Y2WO6 in P2/c | r2SCANh (remark: without LO-TO splitting) | highest-frequency Γ mode without LO–TO splitting 854 cm⁻¹